formula  symmetry  system  theory  remark  E_form [eV]
Sr4TaTi3O12  Im-3m  neutral B_i defect, 40-atom cell, μi = μi(pure element)  GAM  doubtful: it includes the strain energy of another functional's geometry  5.99